Formula; Space group; System; Method; Remark; Result
β-InSe; -; (0001) in-plane biaxial strain of -4.5%; r2SCAN+D3(BJ)-ATM; -; lowest zone-center optical phonon frequency (negative if imaginary) 15.07 cm⁻¹
Zr3Si3N8; R3; -; PET-OMat-S (machine-learned potential); -; lowest zone-center optical phonon frequency (negative if imaginary) 108.0 cm⁻¹
ordered In0.5Ga0.5P; P3m1; (0001) in-plane biaxial strain of +0.8%; PET-OMat-S (machine-learned potential); -; lowest zone-center optical phonon frequency (negative if imaginary) 61.65 cm⁻¹
NiAs-type AlP; -; (0001) in-plane biaxial strain of +0.5%; GFN1-xTB (tight binding); -; lowest zone-center optical phonon frequency (negative if imaginary) 143.0 cm⁻¹
NbN; I41md; -; DFT-r2SCAN; -; lowest zone-center optical phonon frequency (negative if imaginary) 220.2 cm⁻¹
SeS2; C2; (010) in-plane biaxial strain of +2%; PBE+D3(BJ); -; "lowest zone-center optical phonon frequency (negative if imaginary) 81.23 cm⁻¹; average electronic part of the relative permittivity 9.006"
ZnTiO3; Pna2_1; -; DFT-r2SCAN; -; lowest zone-center optical phonon frequency (negative if imaginary) 90.41 cm⁻¹
Co2RuNi; P-6m2; -; MACE-MPA-0 (machine-learned potential); not the ground state; lowest zone-center optical phonon frequency (negative if imaginary) 104.4 cm⁻¹
ordered AlTe0.5Se0.25S0.25; P3m1; ε_biax = +1.6% in the (0001) plane, all other strains zero; PBE+D3(BJ); -; lowest zone-center optical phonon frequency (negative if imaginary) 21.28 cm⁻¹
V6SiAs; Pm-3; -; PET-OMAD-S (machine-learned potential); -; lowest zone-center optical phonon frequency (negative if imaginary) 168.9 cm⁻¹
Al2InGaO6; R3; on the lattice of Sc2InGaO6; DFT-PBEsol; -; "lowest zone-center optical phonon frequency (negative if imaginary) 110.5 cm⁻¹; average electronic part of the relative permittivity 4.455; long-wavelength index of refraction (isotropic average) 2.111; birefringence Δn (n_e − n_o) -0.037"
ordered HgSe0.5S0.5; P-4m2; (100) in-plane biaxial strain of -1.2%; Stillinger-Weber (force field); -; lowest zone-center optical phonon frequency (negative if imaginary) 68.89 cm⁻¹